Relaxed structures from a DFT study of N on O's site in HfO2 (Pca21)

They can include metastable forms and reference structures, such as a clean host or a free molecule. Learned potentials proposed many of the starting structures, and made any amorphous part.

A periodic cell (Hf48NO95, net moment 1 μB), relaxed in HSE06:
144
Lattice="-5.2461 -10.0602 5.0588 -5.2461 5.0301 -10.1176 5.2461 -5.0301 -10.1176" pbc="T T T"
Hf -0.206 -1.197 -17.707
O -1.407 -4.842 -16.445
O -1.434 0.188 -16.44
O -0.716 -2.18 -15.885
Hf -2.451 -6.195 -15.177
Hf 0.181 -3.861 -15.171
Hf -2.464 -1.171 -15.172
O -3.839 -5.214 -13.913
O -1.215 -4.841 -13.913
O -3.844 -0.186 -13.91
O -1.225 0.195 -13.919
O -4.532 -7.877 -13.354
O -1.912 -7.188 -13.364
O -4.543 -2.86 -13.365
O 0.697 -2.873 -13.352
O -1.927 -2.163 -13.361
Hf -0.177 -1.175 -12.662
Hf -2.764 -8.846 -12.604
Hf -5.419 -6.19 -12.65
Hf -0.16 -6.197 -12.643
Hf -2.795 -3.854 -12.643
Hf 2.454 -3.856 -12.645
Hf -2.795 1.177 -12.643
N -4.01 -10.346 -11.38
O -1.358 -9.856 -11.387
O -4.03 -5.213 -11.383
O 1.217 -5.217 -11.379
O -1.403 -4.833 -11.384
O 3.839 -4.837 -11.382
O -4.026 -0.188 -11.383
O -1.402 0.193 -11.388
O -3.331 -7.868 -10.828
O -5.959 -7.182 -10.842
O -0.708 -7.196 -10.836
O -3.326 -2.861 -10.831
O 1.923 -2.864 -10.829
O -5.946 -2.163 -10.832
O -0.701 -2.161 -10.837
O -3.325 2.171 -10.826
Hf -2.405 -11.254 -10.139
Hf -5.1 -8.863 -10.132
Hf 0.179 -8.886 -10.119
Hf -2.447 -6.185 -10.109
Hf 2.787 -6.198 -10.118
Hf -5.077 -3.854 -10.112
Hf 0.17 -3.849 -10.116
Hf -2.45 -1.17 -10.118
Hf -5.073 1.17 -10.112
O -3.859 -10.268 -8.918
O -1.221 -9.875 -8.861
O -3.84 -5.218 -8.851
O 1.401 -5.22 -8.852
O -6.462 -4.842 -8.851
O -1.216 -4.837 -8.852
O 4.02 -4.839 -8.855
O -3.838 -0.194 -8.854
O -6.464 0.184 -8.856
O -1.215 0.192 -8.857
O -1.916 -12.227 -8.285
O -4.548 -7.899 -8.309
O 0.691 -7.9 -8.301
O -7.163 -7.199 -8.308
O -1.924 -7.196 -8.303
O 3.295 -7.213 -8.315
O -4.543 -2.864 -8.301
O 0.702 -2.86 -8.306
O -7.168 -2.172 -8.303
O -1.919 -2.167 -8.306
O -4.544 2.154 -8.295
Hf -0.172 -11.234 -7.584
Hf -2.799 -8.895 -7.612
Hf 2.444 -8.897 -7.586
Hf -5.42 -6.205 -7.581
Hf -0.173 -6.205 -7.585
Hf -8.04 -3.853 -7.571
Hf -2.795 -3.854 -7.581
Hf 2.445 -3.852 -7.586
Hf -5.417 -1.174 -7.587
Hf -0.173 -1.171 -7.589
Hf -2.792 1.168 -7.577
O -4.025 -10.252 -6.357
O 1.215 -10.253 -6.322
O -1.408 -9.867 -6.332
O -9.279 -5.219 -6.283
O -4.034 -5.219 -6.324
O 1.204 -5.215 -6.322
O -6.657 -4.847 -6.319
O -1.413 -4.844 -6.324
O -4.029 -0.208 -6.325
O -1.397 0.182 -6.327
O -0.697 -12.224 -5.765
O -3.328 -7.895 -5.794
O 1.912 -7.892 -5.779
O -5.956 -7.196 -5.766
O -0.705 -7.195 -5.772
O -8.572 -2.86 -5.765
O -3.324 -2.865 -5.769
O 1.917 -2.857 -5.772
O -5.954 -2.171 -5.777
O -0.706 -2.171 -5.78
O -3.29 2.103 -5.727
Hf -2.451 -11.232 -5.063
Hf -5.072 -8.891 -5.069
Hf 0.169 -8.883 -5.059
Hf -2.455 -6.209 -5.061
Hf -5.076 -3.855 -5.056
Hf 0.167 -3.854 -5.053
Hf -2.449 -1.173 -5.054
Hf 0.17 -13.904 -5.03
Hf -7.698 -6.203 -5.031
O -3.841 -10.251 -3.808
O -1.22 -9.866 -3.8
O -3.837 -5.219 -3.798
O -6.457 -4.84 -3.795
O -1.218 -4.841 -3.796
O -3.839 -0.199 -3.789
O -1.213 0.187 -3.794
O -9.08 -5.213 -3.721
O -4.533 -7.892 -3.261
O -1.917 -12.226 -3.249
O -7.16 -7.2 -3.228
O -1.919 -7.197 -3.245
O -4.542 -2.864 -3.244
O 0.703 -2.859 -3.239
O -1.913 -2.166 -3.24
Hf -2.794 -8.885 -2.531
Hf -5.399 -6.199 -2.538
Hf -0.17 -6.2 -2.528
Hf -2.789 -3.857 -2.529
Hf -0.17 -1.17 -2.511
O -4.026 -10.253 -1.265
O -1.406 -9.862 -1.266
O -4.01 -5.227 -1.268
O -1.4 -4.836 -1.267
O -3.32 -7.9 -0.715
O -5.923 -7.205 -0.727
O -3.331 -2.859 -0.723
O -0.705 -2.165 -0.704
Hf -2.456 -11.226 0.005
Hf -5.067 -8.895 0.008
Hf -2.449 -6.205 -0.001
O -3.838 -10.251 1.282
O -3.843 -5.225 1.262
O -4.542 -7.895 1.818
